Calculated properties

r²SCAN predicts that MgB2S4 (I-4, No. 82) has an ε∞ of 5.38, a lowest zone-center optical phonon frequency of 159 cm⁻¹, a highest zone-centre phonon wavenumber with the longitudinal-optical (LO) correction of 736 cm⁻¹ and a mean infrared-active phonon frequency of 218 cm⁻¹.
r²SCAN gives Cs3PO4 (Pnma, No. 62) an ε∞ of 2.70, a lowest zone-center optical phonon frequency of 30 cm⁻¹ and a highest zone-centre phonon wavenumber with the longitudinal-optical (LO) correction of 1034 cm⁻¹.
r²SCAN predicts that KNbB2O6 (Cc, No. 9) has an ε∞ of 3.16, a lowest zone-center optical phonon frequency of 62 cm⁻¹, a highest zone-centre phonon wavenumber with the longitudinal-optical (LO) correction of 1507 cm⁻¹, a combined spectral width of the hyperbolic regions of 725 cm⁻¹ and a lowest polar phonon frequency of 62 cm⁻¹.
HSE06 predicts that jeppeite (K2Ti6O13) (C2/m) has an ε∞ of 4.34, a lowest zone-center optical phonon frequency of 89 cm⁻¹ and a highest zone-centre phonon wavenumber with the longitudinal-optical (LO) correction of 979 cm⁻¹.
r²SCAN gives LaSbO3 (P2_1/c, No. 14) an ε∞ of 4.13, a lowest zone-center optical phonon frequency of 45 cm⁻¹, a highest zone-centre phonon wavenumber with the longitudinal-optical (LO) correction of 786 cm⁻¹ and a mean infrared-active phonon frequency of 123 cm⁻¹.
r²SCAN gives RbLuZnF6 (F-43m, No. 216) an ε∞ of 2.16, a lowest zone-center optical phonon frequency of 80 cm⁻¹ and a highest zone-centre phonon wavenumber with the longitudinal-optical (LO) correction of 567 cm⁻¹.
r²SCAN predicts that Na2ThTi3O9 (Pnma, No. 62) has an ε∞ of 5.22, a lowest optical phonon frequency of -154 cm⁻¹, a highest zone-centre phonon wavenumber with the longitudinal-optical (LO) correction of 936 cm⁻¹, a largest principal value of Z*(Ti) of 8.18 e and a highest principal index of refraction of 2.32.
r²SCAN gives Pb2MgTeO6 (R3, No. 146) an ε∞ of 5.01, a lowest zone-center optical phonon frequency of 43 cm⁻¹ and a highest zone-centre phonon wavenumber with the longitudinal-optical (LO) correction of 747 cm⁻¹.